Calculated properties

Ru(0001), with a quarter layer of O in hcp hollows (2×2), surface Ru atom (bonded to O and 9 Ru, and to Cl of the adsorbate; 1.1 Å below the adsorbate-free surface's top heavy atom; one of 2 alike) beside intact adsorbed ZrCl4, coverage 0.99 per nm² by r2SCAN+rVV10 -> Ru-O bond distance 2.01 Å, Ru-Ru bond length (min) 2.57 Å, maximum Ru–Ru bond length 2.86 Å, d(Ru–Cl_ads) 2.69 Å